Simulation summary

| crystal | symmetry | case | method | remark | reduction of the lattice thermal conductivity at 300 K [%] | added thermal resistivity at 300 K [m K/kW] |
|---|---|---|---|---|---|---|
| 4H-SiC | P63mc | Al on Si's site, 4H polytype, hexagonal (h) Si site, charge -1, no free-carrier scattering, 1e20 defects/cm³, averaged over directions | r²SCAN + T-matrix and Boltzmann transport | this method missed its lab check on dopants that give free carriers; the defect's scattering is probably a little low | 9.8 | 0.25 |
| ZnInGaO4 (indium gallium zinc oxide) | R3m | chromium replacing indium, 1 × 10²⁰ neutral defects per cm³, each with 3 unpaired electrons, ordered configuration, averaged over crystal directions | HSE06 (partly with r²SCAN force constants) + T-matrix and Boltzmann transport | the same calculation in r2SCAN missed its lab check; leaves out scattering by the defect's spin or reorientation; the real, disordered material conducts heat much less well; probably a little high, from the phonon mesh | 5.9 | 2.5 |